* FeSeF7 (space group P-3m1): r2SCAN+U+rVV10 formation energy -2.1 eV/atom
* Y2FeS4 (space group P-1): r2SCAN+rVV10 maximum local magnetic moment 3.15 μB, saturation magnetisation μ_0M_s 0.00 T, magnitude of the spin polarization at the Fermi level 0.00 %, min(E_non-FM) − EFM -160 meV per magnetic atom
* cotunnite-type ZrO2 (space group Pnma): AFQMC on the volume (against r2SCAN) volume correction ΔV/V from AFQMC -1.2 %
* LuB3H12 (space group Fm-3c): DFT-r2SCAN atomic volume 10 Å³ per atom
* MnFe5 (space group F-43m), (111) surface: DFT-r2SCAN E_surf 2.4 J/m2
* NiIrCl5 (space group Fddd): r2SCAN+U+rVV10 formation energy -0.8 eV/atom
* CrPtYO5 (space group P21/c): r2SCAN+U theoretical direct band gap 1.86 eV
* Al2YSi2 (space group P-3m1), (01-12) face: DFT-r2SCAN electron work function 4.3 eV
* MoTaO4 (space group P-421m), (100) face: r2SCAN+U E_surf 1.4 J/m2
* ScWB4 (space group Cmmm): DFT-r2SCAN atomic volume 10 Å³ per atom
* CuAcO2 (space group R-3m): r2SCAN+rVV10 net spin moment 0.0 μ_B/atom
* Zn3BN3 (space group P3): DFT-r2SCAN theoretical band-gap energy 1.2 eV
* MnNaAs (space group P4/nmm), double counting: following, kelvin: 600: PBEsol+DMFT at 600 K, paramagnetic gap in the paramagnetic DMFT spectral function 0.7 eV, largest long-lived local moment along one axis in paramagnetic DMFT 4.56 μB, largest single-axis instantaneous local moment from dynamical mean-field theory 4.61 μB
* Sn5Ge4 (space group R-3m): DFT-r2SCAN formation energy 0.0 eV/atom
* MoCrO3 (space group P-3), (11-22) face: r2SCAN+U E_surf 1.9 J/m2
* Mg3Ga2O4 (space group Pm): DFT-r2SCAN atomic volume 11 Å³ per atom